amorphous InGaZnO4, O atom (bonded to 2 In and 1 Zn; 3.62 Å from the defect) at an O vacancy (charge 0; the missing O was bonded to 3 In and 1 Ga; nearest metals Ga at 1.8 Å, In at 2.0 Å, In at 2.3 Å, In at 2.6 Å and Ga at 3.6 Å)
functional: LAK on r2SCAN geometries
remark: such values missed their lab check; a learned potential made the glass; it may ionize in a larger cell
quadrupole coupling C_Q of ¹⁷O: 3.58 MHz